| crystal | symmetry | system | functional | remark | result |
|---|---|---|---|---|---|
| bare wurtzite ZnO(10-10) surface | - | surface Zn atom (bonded to 3 O, and to Cl of the adsorbate; level with the adsorbate-free surface's top heavy atom; one of 3 alike) beside the adsorbed product of the step MoO2Cl* → MoO2* + Cl* (earlier: MoO2Cl2 dissociates at its bond to Cl), adsorbed at a surface density of 0.75 × 10¹⁴ per cm² | r²SCAN+rVV10 | the product may have lower forms | shortest Zn–O bond length 1.97 Å; Zn-O bond length (max) 1.99 Å; Zn–Cl bond length to the adsorbate 2.34 Å |
| one N atom replacing one O atom in amorphous In-Ga-Zn oxide (In:Ga:Zn atomic ratio 10:1:1) | - | charge -1, as a nitride ion, with N bonded to In at 2.10 Å, In at 2.15 Å, In at 2.16 Å, In at 2.21 Å | r2SCAN | a learned potential made the glass | harmonic frequency of the defect's highest localized mode with the host clamped 661 cm^-1; Bader charge q_Bader of that N -1.51 e |
| bare W(110) slab | - | reaction HfI4 → HfI3* + I* at a full inhibitor layer of aniline (bound by aniline → C6H6N* + ½ H2; 2.0 per nm²), less one molecule per cell,, in-plane cell area 1.48 nm² | optB88-vdW//r²SCAN+rVV10 | not checked against measurements; from a constrained structure, not a true saddle | ETS relative to the separated reactants -4.15 eV; TS energy on the inhibited surface relative to that on the uninhibited surface, each at its best site 0.32 eV |
| rearranged fluorinated monoclinic ZrO2(-111) with surface F, after 2-for-1 replacement of oxygen by fluorine (2.3 O replaced per nm²) | - | 1.33 nm² slab cell | r²SCAN+rVV10 | a rebuilt layer, which a real surface needn't reach | modification-induced vacuum level shift, measured against the potential deep inside the slab -0.31 eV |
| Zr⁺ + S⁻ ion-pair channel in gas-phase electron–ZrS collisions | - | - | B2GP-PLYP-D3(BJ)//ωB97X-D3(BJ) | not checked against measurements; a ground state's spin is unsure; an atom's spin-orbit lowering may be too small | thermochemical threshold Eth(0 K) 10.17 eV |
| In-site-doped InP (F-43m) with 3.1×10²⁰ Sn atoms per cm³ (1.56% of that sublattice) | - | ordered doping with neutral centers, lattice parameters constrained to undoped r2SCAN+rVV10 values, excluding spin-orbit coupling | r2SCAN | the same calculation in HSE06 missed its lab check; the band is ill-defined at some k-points; the Fermi level is uncertain; the sampled k-points may miss some valleys | Fermi level with the valence band maximum set to zero 1.879 eV; increase in the optical gap ΔEg,opt 0.876 eV |
| OH/H-terminated Si(100)-(2×1) (one of each per dimer, all OH on the same side of the dimer row) | - | surface Si atom (bonded to O and 2 Si, and to S of the adsorbate; 1.4 Å below the adsorbate-free surface's top heavy atom) beside adsorbed atomic S, adsorbed at a surface density of 0.85 × 10¹⁴ per cm² | HSE06 ΔSCF on r²SCAN+rVV10 geometries | its lab check passed, but had no case like this; a bond of the surface opens | Si 2p3/2 core ionization energy (relative to the vacuum level of the surface with no adsorbate, calibrated using one experimental peak) 105.16 eV; XPS chemical shift of Si 2p3/2 from the substrate component 1.48 eV |
| an interstitial O2 molecule in amorphous In-Ga-Zn oxide (In:Ga:Zn = 1:1:2) | - | at a site beside a void where it rests at charge 0 as a triplet O2 molecule, with O bonded to no metal, and O bonded to no metal | r2SCAN | a learned potential made the glass; not checked against measurements, and a related check on crystals missed; one site in one model | (0/−2) thermodynamic transition level below the conduction band edge 0.36 eV; (0/−1) thermodynamic transition level below the conduction band edge 0.68 eV; (−1/−2) thermodynamic transition level below the conduction band edge 0.04 eV |
| gas-phase reaction Sn(GeH3)Cl3 → SnCl3 + GeH3 | - | - | a collision-limit estimate on CCSD(T)//PBE0-D3(BJ) | not checked against measurements | maximum possible log10 k∞ at 200 °C, k∞ in s⁻¹ -10.6; maximum possible log10 k∞ at 300 °C, k∞ in s⁻¹ -5.5; maximum possible log10 k∞ at 400 °C, k∞ in s⁻¹ -2.0 |
| anion dissociation (FeCl(CO)2⁻ → Fe(CO)2 + Cl⁻, gas phase) | - | - | ωB97M-V//ωB97X-D3(BJ) | not checked against measurements; the double hybrid and the other functionals disagree; unsure, as CCSD(T) disagrees; spin-contaminated | energy of dissociation at 0 K 2.51 eV |
| monoclinic Ga2O3 | - | C incorporated on the O sublattice paired with Ti incorporated on the Ga sublattice, charge +1, at a 3-fold site of O and a 6-fold site of Ga, Cs symmetry | PBEsol at r²SCAN's lattice | - | carbon–oxygen bond distance in the defect center 1.528 Å |
| heazlewoodite-type Ni3Se2 | - | r2SCAN lattice parameters and atomic positions | r²SCAN + SOC + Boltzmann transport with a constant relaxation time | the same calculation in r2SCAN missed its lab check on Hall coefficients for a constant mean free path | low-field ordinary Hall constant at 295 K for a field applied along the a direction (positive if hole-like) -1.81 ×10⁻¹⁰ m³/C; low-field ordinary Hall coefficient RH at 295 K for B ∥ c -1.28 ×10⁻¹⁰ m³/C; low-field ordinary Hall constant at 295 K, averaged over field directions (positive if hole-like) -1.63 ×10⁻¹⁰ m³/C |
| (001)-oriented polar orthorhombic ZrO2 (space group Pca2_1) between short-circuited titanium-terminated TiN(111) electrodes | - | abrupt-interface monodomain model, film of 8 cation planes numbered in the direction P points, TiN (rock salt) epitaxially strained to the film, P vs. cubic fluorite | r²SCAN+rVV10 | not checked against measurements | average atoms-in-molecules (AIM) charge per cation in cation layer 7 2.64 e; average atoms-in-molecules (AIM) charge per cation in cation layer 8 1.90 e |
| β-Si3N4(0001) with 6.0 NH2 and 6.0 NH per nm² | - | band of the rock of NH2 bonded to Si (the lower in wavenumber of 2 such; 2 modes per cell) at the reacting site after the step N-H* + SiMe3(NMe2) → N-SiMe2(NMe2)* + CH4, 1.5 nm² cell | PBEsol | not checked against measurements; the product may have lower forms; less sure, as it couples to atoms that were held | absolute IR intensity A per cell (E-field perpendicular to the surface) 1.7 km/mol |
| gas-phase dissociative electron attachment e⁻ + NHSiMe3 → (CH3)2SiNH + CH3⁻ | - | parent molecule: trimethylsilylaminyl radical | CCSD(T)//ωB97X-D3(BJ) | not checked against measurements | thermochemical threshold Eth(0 K) 1.69 eV |
| a-InGaZnO4 at a low density of 5.53 g/cm³ | - | O atom (bonded to 3 In and 1 Zn; 2.50 Å from the defect) at an O vacancy (charge +2; the missing O was bonded to 3 In; nearest metals In at 2.3 Å, In at 2.4 Å, In at 3.0 Å, Ga at 3.5 Å and In at 3.6 Å) | HSE06 on r²SCAN geometries | such values missed their lab check; a learned potential made the glass; includes a lasting rearrangement of the glass; the sign means little, as η is near 1 | electric quadrupole coupling constant C_Q of the O-17 nucleus -1.89 MHz |
| Si0.5Ge0.5(100)-2×1 capped with one Cl per dimer atom | - | etch step (*Ge)(*Si)SiCl2 + HCl(g) → (*Si)SiCl3 + *GeH (HCl breaking the Si-Ge back bond; once the site has reacted with 1 Cl2), 1.22 nm² slab cell | RPBE//r²SCAN+rVV10 | r2SCAN+rVV10 missed its lab check on barriers; a lower path may exist; includes the strain of a crowded layer; one random arrangement of the alloy | activation energy Ea, referenced to the adsorbed state 2.28 eV; transition state energy with respect to the separated reactants 2.34 eV; overall barrier (largest rise from any state to a later one) 2.34 eV |
| α-cristobalite SiO2(101) surface with a single-silanol density of 4.9 nm⁻² | - | reaction O-WCl4* + GeH4 → O-WHCl3* + GeH3Cl (ligand swap with a co-reactant; following O-H* + WCl5 → O-WCl4* + HCl; the grafted W is bonded to one O and one OH of the surface), in-plane supercell area 1.63 nm² | transition-state theory on r²SCAN+rVV10 | not checked against measurements | log₁₀ of the first-order rate constant for reaction from the adsorbed state, in s⁻¹, at 300 °C 3.8; log₁₀ of the first-order rate constant for reaction from the adsorbed state, in s⁻¹, at 400 °C 5.0 |
| reaction of SiH3I with SiH4 to form Si2H6 and HI in the gas phase | - | - | ωB97M-V//ωB97X-D3(BJ) | - | κ_Eckart (highest TS, 100 °C) 1.5; κ_Eckart (highest TS, 200 °C) 1.3; κ_Eckart (highest TS, 300 °C) 1.2; κ_Eckart (highest TS, 400 °C) 1.1 |
| Nd-doped m-ZrO2 (P21/c), 12.5 cat% Nd, with 3.12% compensating O vacancies | - | fully relaxed Zr28Nd4O62 supercell, one special quasi-random structure | r²SCAN+rVV10 | - | mean Bader net atomic charge on neodymium 2.20 e; mean Bader net atomic charge on zirconium 2.67 e; mean Bader net atomic charge on oxygen -1.35 e |
| bixbyite In2O3 | Ia-3, cubic | Al incorporated on the In sublattice paired with N incorporated on the O sublattice, ground-state structure at each charge state q | HSE06 | not checked against measurements | lowest principal elastic dipole moment at charge +1 and EF = Ev (positive sign: defect expands the lattice) -14.4 eV; elastic dipole tensor, middle principal component, q = +1, EF at VBM, positive if the defect expands the lattice -8.4 eV; elastic dipole tensor, max. principal value (q = +1, EF at VBM, > 0 for expansion) -4.9 eV |
| Ru | P6_3/mmc, hexagonal | (0001) cleavage through a layer of substitutional Mg on Ru sites, 3.95 Mg atoms/nm² (1 per 4 primitive surface cells), charge-neutral supercell, cleaved between atomic layers 2.13 Å apart | r2SCAN | - | unrelaxed E_sep (opening δ = 2.2 Å) 4.706 J/m²; unrelaxed W_sep at large separation 5.174 J/m² |
| gas-phase dissociative ionization e⁻ + ZrCl2(NEtMe) → ZrCl(NEtMe) + Cl⁺ + 2 e⁻ | - | - | PBE0-D3(BJ)//ωB97X-D3(BJ) | not checked against measurements; a ground state's spin is unsure | thermochemical threshold Eth(0 K) 18.31 eV |
| HF2⁻-induced rupture of the Ge–Ge bond in the model SiGe cluster Ge(GeH3)(SiH3)(OH)-GeH3 in water | - | 3 additional explicit water molecules, 1 M etchant, direct pathway without adduct formation | ωB97M-V/SMD//B3LYP-D4 | this method missed its lab check | relative electronic energy of the pre-reactive complex (separated reactants set to zero) -42.0 kJ/mol; electronic energy of the first intermediate relative to the separated reactants (with the bond broken and a new group on the center) 51.2 kJ/mol; electronic energy of the second transition state relative to the separated reactants (Ge-F forms and 3 H transfers) 80.0 kJ/mol; Eel(INT2, bond cleaved, new group on the center) − Eel(separated reactants) 73.1 kJ/mol; relative electronic energy of TS3 (transfer of 2 H, separated reactants = 0) 86.6 kJ/mol; electronic energy ΔE of the product complex referenced to the free reactants -39.2 kJ/mol |
| H at an interstitial site in amorphous In-Ga-Zn oxide (In:Ga:Zn = 3:1:2 at. ratio) | - | average over 3 sites with 1 In around the site | HSE06 | a learned potential made the glass; not checked against measurements; in r2SCAN it would probably ionise first at some sites | lowest Em for one H jump from metal to metal, charge -1 0.57 eV |
| In0.5Ga0.5P(001)-2×2:H | - | reaction Al(CH3)3(g) + H* → Al(CH3)2* + CH4(g) (exchange with a surface group; the molecule's C atom bonds to the surface group's H atom, and the rest of the molecule stays on the surface) at a surface P atom, one H per dimer, 1.28 nm² cell | transition-state theory on r²SCAN+rVV10 | not checked against measurements; one random arrangement of the alloy | log10 of the reaction rate per free site in s⁻¹ from the gas at 1 Torr and 400 °C 2.5; log10 of the reaction rate per free site in s⁻¹ from the gas at 1 Torr and 550 °C 2.2; log10 of the reaction rate per free site in s⁻¹ from the gas at 1 Torr and 700 °C 2.0; log₁₀ of the first-order rate constant for reaction from the adsorbed state, in s⁻¹, at 400 °C 7.2; log₁₀ of the first-order rate constant for reaction from the adsorbed state, in s⁻¹, at 550 °C 8.3; log₁₀ of the first-order rate constant for reaction from the adsorbed state, in s⁻¹, at 700 °C 9.1 |
| TiO2 (anatase, 16 f.u.) with Al on 1 of the Ti sites and F on 1 of the O sites | - | most stable configuration found, fully relaxed, Pm symmetry, ideal anatase axes, a ≤ b | PBEsol | the same calculation in r2SCAN+rVV10 missed its lab check | soft-mode frequency (E ∥ a) 244 cm^-1; soft-mode frequency (E ∥ b) 192 cm^-1; soft-mode wavenumber along c 310 cm^-1; relative contribution of the soft mode to the lattice dielectric constant along a 0.35; soft-mode fraction of the ionic dielectric constant along b 0.19; ratio of the soft-mode dielectric strength to the ionic permittivity along c 0.17 |
| reaction HNO3(g) + e⁻ → NO2⁺(g) + OH⁻(g) + e⁻ | - | parent molecule: nitric acid | ωB97M-V//ωB97X-D3(BJ) | not checked against measurements | thermochemical threshold Eth(0 K) 10.05 eV |
| a-In-Zn-O (cation ratio In:Zn = 1:1) | - | O atom (neighbours Zn at 1.95 Å (which has 4 O), In at 2.05 Å (5 O), In at 2.11 Å (6 O)), defect-free quenched configuration #1, spectral broadening 1 eV, measured ZnO peak used as the energy calibration standard | r²SCAN with half a core hole | not checked against measurements; a learned potential made the glass | O K-edge absorption intensity at the top of peak 1 of 4 (as a cross section) 0.94 Mb; X-ray absorption cross-section σ at the 2nd of 4 O K-edge peaks 0.94 Mb; O K-edge absorption cross section at the 3rd of 4 peaks 0.51 Mb; O K-edge NEXAFS peak height (absolute cross section, 4th of 4 peaks) 0.56 Mb |
| bare Pt(111) | - | MoCl5 adsorbed on a full inhibitor layer of acetylacetone (enol) (bound by Hacac → C5H7O2* + ½ H2; 2.4 per nm²), 1.67 nm² cell | transition-state theory on rev-vdW-DF2//r²SCAN+rVV10 | not checked against measurements; with estimated vibrations | log10 of the first-order rate constant for molecular desorption in s⁻¹ at 250 °C 12.4 |
| MgAl2O4 spinel | Fd-3m, cubic | As incorporated on the O sublattice | DD-RSH-CAM | - | shortest As–Al bond length, q = -1 2.29 Å; Δr(As) from the lattice site, q = -1 0.45 Å |
| pseudomorphic Mg overlayer on Ta(100) | - | - | r²SCAN+rVV10 | this method missed its lab check on wetting | energy per atom to add ML 1, referenced to strain-free bulk metal (negative if wetting) -0.80 eV; formation energy per atom of monolayer 2 relative to the unstrained bulk metal -0.03 eV; formation energy per atom of monolayer 3 relative to the unstrained bulk metal 0.01 eV; Δγ for the first monolayer, bulk-metal reference -1.17 J/m²; Eb(1 ML) = (E_slab + N E_atom − EML/slab)/N 2.61 eV; energy per atom to bury the first monolayer beneath the top substrate layer 2.63 eV |